single Mn adatom on Ti(0001) with both in-plane lattice constants reduced by 3% by transition-state theory on PBEsol (remark: not checked against measurements; the search for paths was incomplete; the adatom is metastable, as it's lower once it enters or rearranges the surface; probably depends on the cell's size; functionals disagree on its spin; the clean slab's structure differs between functionals) → hop frequency per pathway in the easiest direction at 25 °C 1e+10 s⁻¹, hop frequency per pathway in the easiest direction at 100 °C 3.7e+10 s⁻¹, hop frequency per pathway in the easiest direction at 250 °C 1.6e+11 s⁻¹
Pt/Au(111) (single adatom) by transition-state theory on r2SCAN+rVV10 (remark: this method missed its lab check on barriers; only a scale, as the barrier is under 3 kT) → hop frequency per pathway in the easiest direction at 400 °C 1.2e+11 s⁻¹
isolated W adatom on Mo(110) with 25% Cr in the top layer by transition-state theory on r2SCAN+rVV10 with PBEsol's prefactor (remark: not checked against measurements; the added element's arrangement is assumed) → hop frequency per pathway in the easiest direction at 25 °C 4e-05 s⁻¹, hop frequency per pathway in the easiest direction at 100 °C 0.087 s⁻¹, hop frequency per pathway in the easiest direction at 250 °C 560 s⁻¹, hop frequency per pathway in the easiest direction at 400 °C 73000 s⁻¹
Na/Pt(100) (single adatom) by transition-state theory on RPBE with r2SCAN+rVV10's prefactor (remark: the same calculation in r2SCAN+rVV10 missed its lab check on barriers) → hop frequency per pathway in the easiest direction at 25 °C 3.9e+09 s⁻¹, hop frequency per pathway in the easiest direction at 100 °C 1.4e+10 s⁻¹, hop frequency per pathway in the easiest direction at 250 °C 6.3e+10 s⁻¹
isolated W adatom on Cu(100) with 25% Pt in the top layer by transition-state theory on PBEsol (remark: not checked against measurements; a lower site may have been missed; the adatom is metastable, as it's lower once it enters or rearranges the surface; functionals disagree on its spin; the added element's arrangement is assumed; the prefactor is assumed, and may be tenfold off) → hop frequency per pathway in the easiest direction at 25 °C 0.00035 s⁻¹, hop frequency per pathway in the easiest direction at 100 °C 0.82 s⁻¹, hop frequency per pathway in the easiest direction at 250 °C 6000 s⁻¹, hop frequency per pathway in the easiest direction at 400 °C 900000 s⁻¹
a single Au adatom on bare WC(0001), ending in W by transition-state theory on rev-vdW-DF2 with r2SCAN+rVV10's prefactor (remark: the same calculation in r2SCAN+rVV10 missed its lab check on barriers) → hop frequency per pathway in the easiest direction at 25 °C 8.3e+07 s⁻¹, hop frequency per pathway in the easiest direction at 100 °C 6e+08 s⁻¹, hop frequency per pathway in the easiest direction at 250 °C 5.7e+09 s⁻¹, hop frequency per pathway in the easiest direction at 400 °C 2e+10 s⁻¹
a single Co adatom on Ru(0001) with In in a quarter of its top layer by transition-state theory on r2SCAN+rVV10 with PBEsol's prefactor (remark: not checked against measurements; the slab's magnetism may be an artefact; the added element's arrangement is assumed) → hop frequency per pathway in the easiest direction at 25 °C 0.84 s⁻¹, hop frequency per pathway in the easiest direction at 100 °C 290 s⁻¹, hop frequency per pathway in the easiest direction at 250 °C 230000 s⁻¹, hop frequency per pathway in the easiest direction at 400 °C 9.4e+06 s⁻¹
single Ni adatom on W(110) with both in-plane lattice constants reduced by 3% by transition-state theory on RPBE with r2SCAN+rVV10's prefactor (remark: not checked against measurements) → hop frequency per pathway in the easiest direction at 25 °C 27000 s⁻¹, hop frequency per pathway in the easiest direction at 100 °C 960000 s⁻¹, hop frequency per pathway in the easiest direction at 250 °C 5.7e+07 s⁻¹, hop frequency per pathway in the easiest direction at 400 °C 5.4e+08 s⁻¹